HSEsol run on orthorhombic ordered Cd0.5Zn0.5O(010) [Cmc21], 6.3 Å film (remark: doubtful: this k-mesh is coarse for a metal) finished: electron affinity = 4.63 eV
DFT-HSE06 run on monoclinic AlB3PAs3 [Pm] finished: D(E) averaged from about 0.4 eV below to about 0.4 eV above EF = 0.008 states/eV per atom